PBEsol predicts that the (010) surface of KTl2Br3 (space group Immm) (13.1 Å film) has a conduction band minimum below the vacuum level of 2.42 eV. GAM gives a sheet of Hf2S3Se (space group Pm) (4 layers) (remark: doubtful) a conduction band minimum below the vacuum level of 4.88 eV. PBEsol predicts that sulfur-site antimony (SbS) in a sheet of SnSSe (1 in 12) (remark: doubtful) has a conduction band minimum below the vacuum level of 5.69 eV. HSE06 gives a (10-10) slab of Ru2IrO6 (space group P-3m1) (11.9 Å film) (remark: doubtful) a conduction band minimum below the vacuum level of 5.97 eV. HSE06 gives a (11-20) slab of TlCoBiCl6 (space group P312) (6.7 Å film) a conduction band minimum below the vacuum level of 3.69 eV. r²SCAN predicts that a (010) slab of HgZn2S3 (space group Cmc2_1) (10.2 Å film) has a conduction band minimum below the vacuum level of 4.41 eV. r²SCAN gives an ultrathin sheet of TiS2 (space group P6_3mc) (2 layers) a conduction band minimum below the vacuum level of 5.81 eV. rev-vdW-DF2 gives an ultrathin sheet of BSe (space group R-3m) (4 layers) a conduction band minimum below the vacuum level of 3.24 eV. SCAN+rVV10 predicts that a (10-10) slab of Sr2CdO3 (space group P-3m1) (9.2 Å film) has a conduction band minimum below the vacuum level of 2.38 eV. HSE06 gives a (010) slab of FeBi2HfO6 (space group P2_1/c) (12.0 Å film) a conduction band minimum below the vacuum level of 2.76 eV. LDA gives a neutral tellurium vacancy (VTe) (next to 3 Sb) in a sheet of ScSbSe2Te (30-atom cell) (remark: doubtful) a conduction band minimum below the vacuum level of 4.75 eV. r²SCAN predicts that an ultrathin sheet of HfPt2Se3Te3 (space group Cm) (2 layers) has a conduction band minimum below the vacuum level of 4.58 eV. EV93 gives an ultrathin sheet of ordered W0.2Mo0.8SSe (space group Cm) (2 layers) (remark: doubtful) a conduction band minimum below the vacuum level of 3.83 eV. TASK predicts that the (010) surface of Cs2Al2P2S (space group C2/m) (7.9 Å film) has a conduction band minimum below the vacuum level of 0.76 eV. mBEEF predicts that a (010) slab of Ba2HgO2Br2 (space group C2/m) (8.5 Å film) has a conduction band minimum below the vacuum level of 1.97 eV. PBEsol gives a (11-20) slab of ordered In0.6Ga0.4P0.4Sb0.6 (space group R3m) (8.6 Å film) a conduction band minimum below the vacuum level of 3.98 eV.